| formula | system | method | remark | energy of the proposed path's top above the adsorbed reactant [eV] |
|---|---|---|---|---|
| the reaction NbI5* → NbI4* + I* on Si-terminated NbSi2(10-12) precovered with 7.8 Cl per nm² | 1.53 nm² cell | optB88-vdW//rev-vdW-DF2 | the same calculation in rev-vdW-DF2 missed its lab check on clean surfaces' barriers; the surface itself rearranges; the layer rearranges into a lower form than its reference; an adsorbed state may be short-lived; it may split as it lands; the layer has a lower arrangement that the search missed; counts from the reactant's rearranged layer; the top may be too high, as its layer is in a higher form than the reactant's; no saddle, as the path falls straight to the products | 0.10 |
| surface reaction Ta(CH3O)5(NH2)* → Ta(CH3O)4(NH2)* + CH3O* on the N termination of ε-phase TaN(10-11) | - | r²SCAN+rVV10//rev-vdW-DF2 | the same calculation in rev-vdW-DF2 missed its lab check; an earlier saddle may be higher; no saddle was found on the path | 0.03 |
| the reaction RhF4* → RhF3* + F* on Al/Rh-terminated RhAl(110) precovered with 7.9 C per nm² | 1.01 nm² cell | r²SCAN+rVV10//rev-vdW-DF2 | the same calculation in rev-vdW-DF2 missed its lab check on clean surfaces' barriers; the surface itself rearranges; the layer rearranges into a lower form than its reference; the layer has a lower arrangement that the search missed; counts from the reactant's rearranged layer; may include a further rebuilding of the surface; the layer is metastable; no saddle was found on the path; further bonds break past the saddle | 0.00 |
| the reaction RuO4* → RuO3* + O* on Ru/Si-terminated CsCl-type RuSi(110) precovered with 7.2 CH3 per nm² | 0.97 nm² cell | optB88-vdW//rev-vdW-DF2 | the same calculation in rev-vdW-DF2 missed its lab check on clean surfaces' barriers; the surface itself rearranges; an adsorbed state may be short-lived; no saddle, and the path may rise further | 0.32 |
| reaction Rh(MeCp)(chd)* → Rh(chd)* + (MeCp)* on Rh(211) precovered with 1.7 (MeCp) per nm² | 1.78 nm² cell, chd: 1,3-cyclohexadiene | rev-vdW-DF2 | this method missed its lab check on clean surfaces' barriers; an adsorbed state may be short-lived; the layer has a lower arrangement that the search missed; the barrier may be far too high, as the top wasn't joined to the reactant; no saddle, as the path falls straight to the products | 0.38 |
| *RuOF4 → *RuF4 + *O on Ru(0001) predosed with silicon to 11.8 atoms nm⁻² | 1.02 nm² cell | rev-vdW-DF2 | this method missed its lab check on clean surfaces' barriers; the surface itself rearranges; an adsorbed state may be short-lived; it may split as it lands; the layer has a lower arrangement that the search missed; no saddle was found on the path; further bonds break past the saddle | 0.00 |
| reaction Al(C2H5)2(Cp)* → Al(C2H5)(Cp)* + C2H5* on Al-terminated Ni2Al3(10-11) | - | r²SCAN+rVV10//rev-vdW-DF2 | the same calculation in rev-vdW-DF2 missed its lab check; an adsorbate's ring lies on the surface, and has nearly left its metal; no saddle was found on the path | 0.21 |
| Hf(NH3)Cl4* fragmentation step giving HfCl4* + NH3* on a HfN(100) slab with an Hf/N mixed termination | - | rev-vdW-DF2 | this method missed its lab check; no saddle was found on the path | 1.15 |